Simulation summary

When RuCo$_5$ (Cmmm) is calculated with PBEsol+DMFT, the maximum dynamically screened moment of a d shell in the paramagnetic state is 0.709 μ_B, the largest instantaneous d-shell magnetic moment is 1.628 μ_B and the quasiparticle mass renormalization is 2.062. We ran PBEsol+DMFT on Ni$_3$Pt$_5$Si$_4$ (I-42m) (I-42m ordered phase, 42% dissimilar pairs) and found that its maximum dynamically screened moment of a d shell in the paramagnetic state is 0.062 μ_B, its largest instantaneous d-shell magnetic moment is 0.977 μ_B and its quasiparticle mass renormalization is 1.119. We ran PBEsol+DMFT on SrCaFeGeO$_6$ (P4$_2$/mmc) and found that its maximum dynamically screened moment of a d shell in the paramagnetic state is 3.723 μ_B and its largest instantaneous d-shell magnetic moment is 3.886 μ_B. We ran PBEsol+DMFT on NbV$_2$As (Cmcm) and found that its maximum dynamically screened moment of a d shell in the paramagnetic state is 0.210 μ_B, its largest instantaneous d-shell magnetic moment is 1.884 μ_B and its quasiparticle mass renormalization is 1.274. When Co$_2$PtGaGe (Amm2) (P = 6 GPa) is calculated with PBEsol+DMFT, the maximum dynamically screened moment of a d shell in the paramagnetic state is 0.760 μ_B, the largest instantaneous d-shell magnetic moment is 1.567 μ_B and the quasiparticle mass renormalization is 2.284. When SrNiSeO$_6$ (P312) is calculated with PBEsol+DMFT, the maximum dynamically screened moment of a d shell in the paramagnetic state is 0.000 μ_B and the largest instantaneous d-shell magnetic moment is 1.178 μ_B. We ran PBEsol+DMFT on FePt$_3$ (I4/mmm) ((001) plane strained biaxially by -0.75%) and found that its maximum dynamically screened moment of a d shell in the paramagnetic state is 2.725 μ_B and its largest instantaneous d-shell magnetic moment is 2.913 μ_B. When Ru$_3$Co$_2$Rh$_3$ (Pmm2) is calculated with PBEsol+DMFT, the maximum dynamically screened moment of a d shell in the paramagnetic state is 0.573 μ_B, the largest instantaneous d-shell magnetic moment is 1.607 μ_B and the quasiparticle mass renormalization is 1.496. We ran PBEsol+DMFT on ZrPdAuIn (F-43m) and found that its maximum dynamically screened moment of a d shell in the paramagnetic state is 0.000 μ_B, its largest instantaneous d-shell magnetic moment is 0.715 μ_B and its quasiparticle mass renormalization is 1.006. We ran PBEsol+DMFT on FeO (I4/mmm) (at the lattice parameters of FeN) and found that its maximum dynamically screened moment of a d shell in the paramagnetic state is 3.778 μ_B and its largest instantaneous d-shell magnetic moment is 3.807 μ_B. We ran PBEsol+DMFT on ScFeO3 (P4mm) and found that its maximum dynamically screened moment of a d shell in the paramagnetic state is 4.631 μ_B and its largest instantaneous d-shell magnetic moment is 4.665 μ_B. We ran PBEsol+DMFT on TiNb$_3$W$_3$Al (R3) (+0.75% strain applied along the [11-20] axis) and found that its maximum dynamically screened moment of a d shell in the paramagnetic state is 0.083 μ_B, its largest instantaneous d-shell magnetic moment is 1.728 μ_B and its quasiparticle mass renormalization is 1.063. We ran PBEsol+DMFT on Zr$_4$CrFe$_3$ (P4/mmm) and found that its maximum dynamically screened moment of a d shell in the paramagnetic state is 1.556 μ_B, its largest instantaneous d-shell magnetic moment is 2.481 μ_B and its quasiparticle mass renormalization is 2.026. When Fe$_2$NiB (I-4) (+4.5% strain applied along the [100] axis) is calculated with PBEsol+DMFT (remark: doubtful: the cells may differ in a second way, such as a distortion that only some of them made, so their differences needn't come from the stated change), the maximum dynamically screened moment of a d shell in the paramagnetic state is 1.690 μ_B and the largest instantaneous d-shell magnetic moment is 2.315 μ_B. When Ti$_4$Co$_2$CuIn$_4$ (P2/m) is calculated with PBEsol+DMFT, the maximum dynamically screened moment of a d shell in the paramagnetic state is 0.203 μ_B, the largest instantaneous d-shell magnetic moment is 1.653 μ_B and the quasiparticle mass renormalization is 1.230. We ran PBEsol+DMFT on MoN (I4/mmm) (at the lattice parameters of CrN) and found that its maximum dynamically screened moment of a d shell in the paramagnetic state is 0.121 μ_B, its largest instantaneous d-shell magnetic moment is 1.657 μ_B and its quasiparticle mass renormalization is 1.150.